Calculated properties

formerly bare RuO2(110) after exchanging 0.9 O per nm² for Cl at 2 Cl per O, surface unit cell of 1.18 nm²; r2SCAN+rVV10; work function: 6.10 eV; change in work function from the unmodified surface: 0.42 eV
an adlayer of atomic C on Si/Ti-terminated C54-TiSi2(131) (axes a < b < c), 1.11 nm² cell; rev-vdW-DF2 (remark: the surface itself rearranges); work function (0.9 per nm²): 4.40 eV; mean Bader charge per adsorbate (0.9 per nm²): -2.23 e; work function (5.4 per nm²): 4.80 eV; mean Bader charge per adsorbate (5.4 per nm²): -2.21 e; work function (7.2 per nm²): 4.75 eV; mean Bader charge per adsorbate (7.2 per nm²): -2.29 e
NH* on Rh(111), 1.01 nm² surface supercell; rev-vdW-DF2; work function (15.9 per nm²): 1.84 eV; mean Bader charge per adsorbate (15.9 per nm²): -0.53 e
Pt (platinum) (Fm-3m, No. 225), free-standing wire, 1.25 nm across and running along [111],, 55 atoms per period; DFT-PBEsol (remark: this method missed its lab check on elements' work functions); work function: 5.50 eV